According to r2SCAN, BiNa$_{2}$Sn (space group P4/mmm) (element: Na) has a mean screening shift of Na 1s of 0.56 eV.

At the r2SCAN level, an isolated Ge solute atom in N$_{2}$NbTi (space group P4/mmm) shows a heat of solution of Ge on N's site of 3.82 eV, a heat of solution of Ge on N's site at saturation of 4.28 eV and a change of volume by one atom of Ge on N's site of 13.3 Å³.

At the r2SCAN+rVV10 level, the (001) surface of AgIn2AsTe2 (space group I-4m2) (another cut) (remark: may be polar) shows a surface energy of 0.90 J/m2.

According to HSE06, CaLa$_{2}$Mn$_{6}$O$_{24}$Rh$_{7}$ (space group R$\bar{3}$) has a volume of 10.8 Å³/atom.

According to r2SCAN+rVV10, Ba$_{2}$S$_{4}$V (space group P2$_{1}$/m) has an energy of the cheapest swap of two unlike atoms of 3.74 eV.

According to HSE06, BrI$_{2}$In (space group P1) has a computed least direct gap of 2.74 eV and a computed band gap with spin-orbit coupling of 2.29 eV.

According to HSE06, Ag$_{2}$CdSiTe$_{4}$ (space group I$\bar{4}$2m) has a computed least direct gap of 1.10 eV, a computed band gap with spin-orbit coupling of 0.87 eV, a density of 5.68 g/cm³ and an energy above competing phases of -4 meV/atom.

At the r2SCAN level, interstitial cobalt (Co$_\text{i}$) in gadolinium gallium garnet (Ga$_{5}$Gd$_{3}$O$_{12}$) (remark: with the framework broken) shows a binding energy of one added Co atom of -4.33 eV.

At the r2SCAN level, Ba2InOsO6 (space group Fm-3m) shows an energy of formation of -2.23 eV/atom.

According to r2SCAN, the (112) surface plane of Al$_{2}$MgPt (space group Cmcm) has a surface energy of 1.29 J/m2.

According to r2SCAN, the (110) surface plane of OZn$_{3}$Zr$_{3}$ (space group Fd$\bar{3}$m) has a surface energy of 1.68 J/m2.

According to r2SCAN, the (021) surface plane of HfNTi (space group Cmmm) has a surface energy of 2.28 J/m2.